m-HfO2, substitutional Al impurity at the Hf site (Al_Hf), charge 0, spin 1/2, about C1 symmetry, nucleus: O with 3 Hf at 2.03 to 2.16 Å, 2.94 Å from the atom with the most spin
functional: r2SCAN on HSE06 geometries
remark: a lower, rearranged state exists
nuclear quadrupole coupling constant of ¹⁷O: -0.99 MHz
atomic spin population (Voronoi partitioning): 0.031 electrons

α-quartz SiO2, substitutional Zr impurity at the Si site (Zr_Si), charge -1, spin 1/2, about C2 symmetry, nucleus: O with 1 Si at 1.58 Å and 1 Zr at 2.00 Å, 2.0 Å from the atom with the most spin, mean of 2 alike
functional: r2SCAN on HSE06 geometries
remark: a lower, rearranged state exists
nuclear quadrupole coupling constant of ¹⁷O: -2.26 MHz
atomic spin population (Voronoi partitioning): 0.053 electrons